Simulation summary

At the HSE06 hybrid DFT level, a Si vacancy near the interface of SiO2 on the (11-20) face of 4H-SiC (4H-SiC region, 2.3 Å from interface no. 1, 4 C in the site's first coordination shell) (remark: one site in one model; the defect moves or rebonds away from this site; its rebonding leaves an atom further out short of a bond; a broken-symmetry spin state; this method missed its lab check) shows a thermodynamic transition level ε(+1/0) relative to the 4H-SiC valence band maximum of 1.86 eV, an ε(+1/0) relative to the conduction band minimum of 4H-SiC, measured downward of 1.27 eV, a (+1/0) charge transition level above the VBM of amorphous SiO2 of 4.26 eV and a trap level (+1/0) below E_C of a-SiO2 of 3.21 eV.